Calculated properties

formula  symmetry  system  functional  remark  result
monoclinic HfO2  P21/c  Ca on Hf's site next to W on Hf's site, charge 0, atom: W with 7 O at 1.83 to 2.23 Å, part of the defect  r2SCAN ΔSCF  such values missed their lab check, which had only other elements  W 4f binding energy minus that of tungsten substituting for hafnium in charge state +2 -0.53 eV; W 4f initial-state CLS vs. W_Hf (q = +2) -0.59 eV; W 4f XPS shift due to final-state effects (referenced to tungsten substituting for hafnium in the +2 charge state) 0.06 eV
2H-MoS2  -  O_{S}–W_{Mo} complex, 2H polytype, at the measured lattice, charge 0, atom: W with 1 O at 2.05 Å and 5 S at 2.39 to 2.41 Å, part of the defect  r2SCAN ΔSCF  such values missed their lab check, which had only other elements  W 4f binding energy minus that of tungsten substituting for molybdenum in charge state 0 0.26 eV; W 4f initial-state CLS vs. W_Mo (q = 0) 0.26 eV; W 4f XPS shift due to final-state effects (referenced to tungsten substituting for molybdenum in the 0 charge state) 0.00 eV
2H-S2W  -  Va_{S}–Va_{W} complex, 2H polytype, at the measured lattice, charge -2, atom: W with 5 S at 2.27 to 2.40 Å, 2.4 Å from the defect  r2SCAN ΔSCF  such values missed their lab check, which had only other elements; the ground state's spin is unsure  W 4f XPS chemical shift relative to the defect-free host -1.26 eV; initial-state term of ΔE_B(W 4f) (defective minus perfect crystal) -1.14 eV; core-hole screening component of the tungsten 4f XPS chemical shift vs. the defect-free crystal -0.12 eV